According to DFT-PBEsol, AlCuNiSr in R3m has a min. optical phonon freq. at Γ (imag. as negative) of 77.81 1/cm, an ab-plane electron-phonon resistivity at 300 K of 8.835 uOhm cm, a ρ_ph(300 K) along c of 37.39 uOhm cm, an electron-phonon coupling constant λ of 0.320 and a 300 K electron mean free path of 10.03 nm.
At the MACE-MPA-0 (machine-learned potential) level, V₂Nb₄CN in P3̄m1 shows a min. optical phonon freq. at Γ (imag. as negative) of -64.75 1/cm.